{"formula": "Al5Ag7Ca", "sg": "Imm2, orthorhombic", "xc": "r²SCAN", "ρ × λ (worst axis) [×10⁻¹⁶ Ω m²]": 24.9}